Computed values

crystal; symmetry; system; theory; remark; result
hydroxylated α-cristobalite SiO2(101) (single silanols, 4.9 OH/nm²); -; band of the O-H stretch of hydrogen-bonded OH bonded to Hf and Si (one mode per cell) at the reacting site after the step Ge-O-H* + HfCl4 → Ge-O-HfCl3* + HCl (earlier: GeCl4 binds at O-H and loses Cl as HCl, then H2O replaces the grafted group's Cl with OH, releasing HCl (three times)), 1.6 nm² supercell; DFT (PBEsol); "such values missed their lab check in r2SCAN+rVV10; the product may have lower forms"; ω_harm 3016 cm⁻¹
hydroxylated α-Al2O3(0001) slab bearing 15.3 bridging OH per square nanometer of surface; -; "band of the antisymmetric Hf-O stretch of O bonded to two Al and Hf (mixed with the Al-O stretch of O bonded to two Al and Hf; one mode per cell) at the reacting site after the step O-H* + O-Hf(OH)3* → (O)2Hf(OH)2* + H2O (earlier: HfCl4 binds at O-H and loses Cl as HCl, then H2O replaces the grafted group's Cl with OH, releasing HCl (three times)), 1.4 nm² supercell"; DFT (PBEsol); "such values missed their lab check in r2SCAN+rVV10; the product may have lower forms; less sure, as it couples to atoms that were held"; ω_harm 727 cm⁻¹
Hf1 O2; Pca21; defect pair of Mg substituting for Hf and a H interstitial (Mg_Hf–H_i), charge -1, C1 symmetry, local vibrational mode: the highest of 2, mainly a stretch of O-H; PBEsol at r2SCAN's lattice; -; harmonic vibrational wavenumber 3451 cm⁻¹
CuAu-type In0.5Ga0.5As; -; defect pair of Be substituting for Ga and an As monovacancy (Be_Ga–V_As), In and Ga in alternate (001) planes (the real alloy is mostly random), charge 0, Cs symmetry, local vibrational mode: the 3rd highest of 3; HSE06 at r2SCAN's lattice; -; harmonic mode frequency ω (64-site supercell, Brillouin zone sampled at one point) 307 cm⁻¹
amorphous Si3N4 with 4.3 NH2/nm² and 4.3 NH/nm²; -; band of the N-H stretch of NH bonded to Hf and Si (one mode per cell) at the reacting site after the step N-H* + Hf(NMe2)4 → N-Hf(NMe2)3* + HNMe2, 1.2 nm² supercell; rev-vdW-DF2; "such values missed their lab check in r2SCAN+rVV10; one small patch, and a learned potential made the glass; the product may have lower forms"; ω_harm 3361 cm⁻¹
clean (110) surface of molybdenum; -; "band of the rock of CH3 bonded to C (the highest in wavenumber of 3 such; one mode per cell) at the reacting site after the step AlMe2(OiPr) → AlMe(OiPr)* + Me*, 1.1 nm² supercell"; DFT (PBEsol); "such values missed their lab check in r2SCAN+rVV10; the product may have lower forms"; ω_harm 1138 cm⁻¹
zinc-blende InP; F-43m; P on In's site next to Sn on In's site, charge +1, Cs symmetry, local vibrational mode: the 3rd highest of 11, mostly of atoms other than the defect's P, in a phonon gap; DFT (r2SCAN); its lab check passed, but had no case like this; "harmonic vibrational wavenumber 284 cm⁻¹; harmonic mode frequency ω (64-site supercell, Brillouin zone sampled at one point) 284 cm⁻¹"
clean (111) surface of iridium; -; "band of the bend of CH bonded to two C and Ru (mixed with the C-C stretch of CH bonded to two C and Ru; the 3rd highest in wavenumber of 6 such; 2 modes per cell) at the reacting site after the step RuCp2 → Ru(C5H5)* + C5H5*, 1.0 nm² supercell"; rev-vdW-DF2; "such values missed their lab check in r2SCAN+rVV10; the product may have lower forms"; harmonic freq. (intensity-weighted avg.) 1045 cm⁻¹